The (010) surface of Mg$_2$ZnSi$_3$N$_6$ (space group Cm) (film thickness 9.2 Å) was studied in MACE-MPA-0 (machine-learned potential), where its specific surface energy equals 1.1 J/m^2.
Within r2SCAN+rVV10, the (010) surface of HfTiN (space group Cmmm) (film thickness 14.9 Å) is found to have an electron work function of 3.7 eV.
As measured, bulk MgO (Fm-3m) has a band gap of 7.8 eV (direct). The (110) surface of MgO (space group Fm-3m) (8.9 Å film) was studied in HSE06@PBE, where its calculated minimum direct band gap equals 3.670 eV.
The (10-10) surface of wurtzite AlP (space group P63mc) (10.1 Å film) was studied in LAK, where its conduction band minimum below the vacuum level equals 3.6 eV.
In$_5$GaSe$_4$S$_2$ (space group Cm) was studied in PBEsol+D3(BJ), where its calculated energy gap equals 0.5 eV.
The (100) surface of W$_2$MoGe$_2$Si$_4$ (space group Fmm2) (film thickness 9.2 Å) was studied in r2SCAN, where its electronic DOS in a window of about ±0.2 eV centered on the Fermi energy equals 0.515 states/eV per atom.
Within PBEsol, the (100) surface of TiMoGe$_2$Si$_2$ (space group C2) (film thickness 8.4 Å) is found to have a mean nearest-neighbour distance of 2.544 angstrom, a slab thickness between the outermost nuclei of 6.894 angstrom and a minimum interatomic distance of 2.511 angstrom.
ordered In$_{0.5}$Ga$_{0.5}$As$_{0.75}$Sb$_{0.125}$P$_{0.125}$ (space group Pm) was studied in SevenNet-l3i5 (machine-learned potential), where its G$_{Hill}$ equals 24.59 GPa, its polycrystalline Young's modulus (Hill) equals 63.42 GPa, its frequency of the highest optical mode at Γ in the computed cell equals 304.0 1/cm, its mixing energy relative to In$_2$Ga$_2$As$_3$Sb and In$_2$Ga$_2$As$_3$P in the R3m structure equals -1.392 meV/atom, its Poisson's ratio ν$_H$ in the Hill approximation equals 0.289 and its empirical Vickers hardness estimate equals 3.714 GPa.
Within SevenNet-l3i5 (machine-learned potential), AlGa3TeSeS2 (space group P1) is found to have a mean atomic volume of 27 A^3/atom.
The (100) surface of ordered AgTiSi$_{0.5}$Ge$_{0.5}$ (space group Pmn2$_1$) (film thickness 3.8 Å) was studied in r2SCAN, where its mean nearest-neighbour distance equals 2.594 angstrom, its slab thickness between the outermost nuclei equals 3.116 angstrom and its minimum interatomic distance equals 2.551 angstrom.
Within r2SCAN, a neutral F interstitial in SiO2 (space group P1) (24-atom cell, O-rich) (remark: doubtful: it includes the strain energy of another functional's geometry) is found to have an E$_f$ of -0.5 eV.
Within PBE, a $\mathrm{B_{Si}}$ center in beta-trisilicon tetranitride (1/12 substitution) (remark: doubtful) is found to have a net spin magnetic moment per cell of 0.000 Bohr magnetons and a maximum spin magnetic moment on a single atom of 0.000 Bohr magnetons.
Within PBEsol, the (010) surface of RbAgHfTe3 (space group P21/m) (8.3 Å film) is found to have a VBM depth below vacuum of 4.6 eV.
ordered PbTe$_{0.5}$S$_{0.5}$ (space group P4/mmm) was studied in r2SCAN (remark: doubtful: it includes the strain energy of another functional's geometry), where its E$_{form}$ equals -0.5 eV atom⁻¹.
A 2D form of ordered BiSbSe$_{1.5}$S$_{1.5}$ (space group Cm) (layer count 2) was studied in PBE0@PBE, where its calculated energy gap equals 1.2 eV.
A 2D form of WSeTe (space group P6$_3$mc) (layer count 2) was studied in r2SCAN+rVV10 (remark: doubtful), where its conduction band minimum below the vacuum level equals 4.8 eV.